* LiPSe2 (space group Cc): GGA-PBE average volume per atom 22.0 Å³/atom